Formula & Space group & System & Method & Result \\
\hline
CLaSi2V2 & P4/mmm & sheared by +2.4% between the [100] and [001] axes & DFT (r2SCAN) & N(E) within ~0.2 eV of EF 0.583 states/eV per atom; elastic strain energy 3.168 meV atom⁻¹; shear stress 2.725 GPa \\
V2WSi6 & C222 & +1% uniaxial strain along [001] & DFT (PBEsol) & N(E) within ~0.2 eV of EF 0.494 states/eV per atom; elastic strain energy 1.722 meV atom⁻¹; uniaxial stress (tension positive) 3.986 GPa \\